Simulation summary

r2SCAN-D4/SMD//B3LYP-D4 gives the aqueous reaction of the OH⁻ ion with B(OH)$_{2}$-OSi(OH)$_{3}$ (a model cluster for borosilicate glass) that breaks the B–O bond (explicit solvation by 2 further H2O, 1 mol dm⁻³ etchant, by an associative mechanism) (remark: this method missed its lab check) a Gibbs free energy barrier at 25 °C (largest rise from the reactants or any preceding minimum) of 48.8 kJ/mol and a log10(k$_{Eyring}$/s⁻¹) per bond at 25 °C with 1 mol/L etchant of 4.2.
PBE0-D3(BJ)/SMD//B3LYP-D4 predicts that the HO$_{2}$⁻-mediated cleavage of the Si-N bond of the silicon nitride cluster model Si(NH$_{2}$)(OH)$_{2}$-NH$_{2}$ in water, the O-O bond of HO$_{2}$⁻ staying intact (extra explicit H2O: 3, etchant: 1 M, path: second alternative to the lowest found, mechanism: associative) (remark: this method missed its lab check; ωB97M-V's Si-N barriers are far below those from measured etch rates) has a Gibbs free energy barrier at 25 °C (largest rise from the reactants or any preceding minimum) of 43.6 kJ/mol.
r2SCAN-D4/SMD//B3LYP-D4 predicts that the aqueous reaction Ga(OH)$_{2}$(H$_{2}$O)-OSi(OH)$_{3}$ + F⁻ (Ga–O cleavage, Ga silicate cluster model) (pathway other than the lowest located, new ligand first coordinates at the metal center, 3 additional waters treated explicitly, 1 molar etchant) (remark: this method missed its lab check; the metal has fewer neighbors than in many solids, so may react far more easily than its film; the metal may hold too few waters; ωB97M-V's barriers on metals are below measured ones; forms with a further bridge, which can be much lower, were left out) has a Gibbs free energy barrier at 25 °C (largest rise from the reactants or any preceding minimum) of 41.2 kJ/mol.
PBE0-D3(BJ)/SMD//B3LYP-D4 predicts that Si-Ge bond breaking by H2O in the water-solvated SiH$_{2}$(GeH$_{3}$)-GeH$_{3}$ cluster model of SiGe (pure water, 6 explicit water molecules added, via the associative pathway) (remark: this method missed its lab check; ωB97M-V's barriers for Ge and SiGe are far above those from measured etch rates) has a Gibbs free energy barrier at 25 °C (largest rise from the reactants or any preceding minimum) of 100.3 kJ/mol and a base-10 logarithm of the per-bond Eyring rate (s⁻¹) in neat water at 25 °C of -4.8.
PBE0-D3(BJ)/SMD//B3LYP-D4 gives the aqueous cleavage of the Si-Si bond of Si(OH)-Si at a corner of a ten-atom cage cut from silicon and capped with H, as on a (111) face (a cluster model of silicon) by acid hydrolysis with H3O⁺ (3 more waters included explicitly, 1 mol dm⁻³ etchant, proceeds directly with no adduct) (remark: this method missed its lab check; probably too high, as the hydronium must stay beside the bond) a Gibbs free energy barrier at 25 °C (largest rise from the reactants or any preceding minimum) of 155.7 kJ/mol and a log10(k$_{Eyring}$/s⁻¹) per bond at 25 °C with 1 mol/L etchant of -14.5.
PBE0-D3(BJ)/SMD//B3LYP-D4 gives the aqueous cleavage of the Si-O bond of Si(OSiH3)F2-OSiH3 (a cluster model of SiO2) by H3PO4 with H3O⁺ (3 further explicit waters, etchant at 1 mol/L, its parts already together, associative path) (remark: this method missed its lab check) a Gibbs free energy barrier at 25 °C (largest rise from the reactants or any preceding minimum) of 71.8 kJ/mol and a log10 k (Eyring, per bond, k in s⁻¹, 25 °C, 1 M preassociated etchant) of 0.2.
ωB97M-V/SMD//B3LYP-D4 gives the aqueous cleavage of the Sc-O bond of ScCl2(H2O)-OSc(OH)2(H2O) (a cluster model of Sc2O3) by HCl (3 further explicit waters, etchant at 1 mol/L, its parts already together, a path on which the metal first binds the new group) (remark: this method missed its lab check; the metal has fewer neighbors than in many solids, so may react far more easily than its film; the metal may hold too few waters; ωB97M-V's barriers on metals are below measured ones; forms with a further bridge, which can be much lower, were left out) a Gibbs free energy barrier at 25 °C (largest rise from the reactants or any preceding minimum) of 62.1 kJ/mol and a log10 k (Eyring, per bond, k in s⁻¹, 25 °C, 1 M preassociated etchant) of 1.9.
PBE0-D3(BJ)/SMD//B3LYP-D4 predicts that HF-induced splitting of AlCl2(H2O)-AsH2 (AlAs model cluster) at its Al–As bond under aqueous conditions (1 M etchant, +3 explicit H2O, direct reaction, no adduct formed) (remark: this method missed its lab check; the metal has fewer neighbors than in many solids, so may react far more easily than its film; the metal may hold too few waters; ωB97M-V's barriers on metals are below measured ones) has a Gibbs free energy barrier at 25 °C (largest rise from the reactants or any preceding minimum) of 58.8 kJ/mol and a log10(k$_{Eyring}$/s⁻¹) per bond at 25 °C with 1 mol/L etchant of 2.5.
ωB97M-V/C-PCM//B3LYP-D4 gives H$_{2}$PO$_{4}$⁻-assisted hydrolysis of the Si–N bond in SiF$_{3}$-N(SiH$_{3}$)$_{2}$ (a silicon nitride cluster model) in aqueous solution (extra explicit waters: 3, etchant: 1 M, mechanism: associative, path: alternative to the lowest found) (remark: this method missed its lab check; ωB97M-V's Si-N barriers are far below those from measured etch rates) a Gibbs free energy barrier at 25 °C (largest rise from the reactants or any preceding minimum) of 60.7 kJ/mol.
r2SCAN-D4/SMD//B3LYP-D4 gives the aqueous cleavage of the Si-Si bond of SiH(OH)2-SiH3 (a cluster model of silicon) by F⁻ with NH4⁺ (3 further explicit waters, etchant at 1 mol/L, its parts already together, an alternative to the lowest path found, associative path) (remark: this method missed its lab check) a Gibbs free energy barrier at 25 °C (largest rise from the reactants or any preceding minimum) of 51.9 kJ/mol.
r2SCAN-D4/SMD//B3LYP-D4 predicts that the aqueous cleavage of the In-O bond of [In(OH)3-OSi(OH)3]⁻ (a cluster model of a silicate of In) by H2O2 (keeping its O-O bond) (pathway other than the lowest located, new ligand first coordinates at the metal center, 3 additional waters treated explicitly, 1 molar etchant) (remark: this method missed its lab check; the metal has fewer neighbors than in many solids, so may react far more easily than its film; the metal may hold too few waters; ωB97M-V's barriers on metals are below measured ones; forms with a further bridge, which can be much lower, were left out) has a Gibbs free energy barrier at 25 °C (largest rise from the reactants or any preceding minimum) of 27.1 kJ/mol.
PBE0-D3(BJ)/SMD//B3LYP-D4 predicts that breaking of the Hf–O bond of cluster Hf(OH)$_{3}$–OZr(OH)$_{3}$ (model of doped or mixed HfO$_{2}$) by H$_{2}$O$_{2}$ in water without cleaving the O–O bond of H$_{2}$O$_{2}$ (pathway other than the lowest located, new ligand first coordinates at the metal center, 3 additional waters treated explicitly, 1 molar etchant) (remark: this method missed its lab check; the metal has fewer neighbors than in many solids, so may react far more easily than its film; the metal may hold too few waters; ωB97M-V's barriers on metals are below measured ones; forms with a further bridge, which can be much lower, were left out) has a Gibbs free energy barrier at 25 °C (largest rise from the reactants or any preceding minimum) of 52.0 kJ/mol.